Computed values

CuGa3Sb2Se2 (No. 115)
functional: vdW-DF3-opt1
volume: 25 Å³/atom